- chalcopyrite ZnSnP2 (space group I-42d), (211) surface: r²SCAN γ_surf 0.85 J m-2
- AgHgGaS3(3 1 -1) surface (space group Cm): r²SCAN γ_surf 0.32 J m-2
- Zr2ZnAl3(10-14) surface (space group R-3m): r²SCAN γ_surf 1.94 J m-2
- PrAsO3(1 0 -1) surface (space group P2_1/m): r²SCAN γ_surf 0.56 J m-2